DFT results

The band of the Si-B stretch of BH2 bonded to two Si (mixed with the wag of BH2 bonded to two Si; motion of the slab's own bonds; the higher in wavenumber of 2 such; one mode per cell) at the reacting site after the step BH3(g) + H* → BH2* + H2(g) (at a surface Si atom) on H-covered Si(001)-2×1 (2.4 nm² cell) was studied in PBEsol (remark: not checked against measurements; the product may have lower forms; rough, from few k-points), where its IR band intensity per simulation cell (sum over both field directions parallel to the surface) equals 72 km/mol.